DFT results

DFT (PBEsol) run on NiAs-type PtBi (P63/mmc), (11-20) surface, 4.4 Å film finished: specific surface energy = 0.54 J/m²
DFT (PBEsol) run on (001) ε-FeSi surface (P2_13), film thickness 6.6 Å (remark: doubtful) finished: specific surface energy = 2.71 J/m²
PET-OMat-S (machine-learned potential) run on cuprostibite (Cu2Sb), (100) surface plane, film thickness 4.0 Å finished: specific surface energy = 0.79 J/m²
PW91 run on (010) Al3As2P surface (Imm2), film thickness 6.0 Å (remark: doubtful: it includes the strain energy of another functional's geometry) finished: specific surface energy = 0.80 J/m²
DFT (PBEsol) run on Hg2SSe (P3m1), (11-20) surface, 8.5 Å film finished: specific surface energy = 0.16 J/m²
RPBE run on h-MgO (P63/mmc), (10-10) surface, 18.1 Å film (remark: doubtful: it includes the strain energy of another functional's geometry) finished: specific surface energy = 0.94 J/m² [observed: MgO (Fm-3m): mean surface energy = 1.15 J/m² (surface enthalpy, heat of solution)]
WC run on (001) B20 GeRu surface, film thickness 12.0 Å (remark: doubtful: it includes the strain energy of another functional's geometry) finished: specific surface energy = 1.84 J/m²
DFT (PBEsol) run on SiO2 (Cc), (010) surface, 13.2 Å film (remark: doubtful: it includes the strain energy of another functional's geometry) finished: specific surface energy = 1.76 J/m² [observed: SiO2 (amorphous): mean surface energy = 0.259 J/m² (296 K, heat of solution)]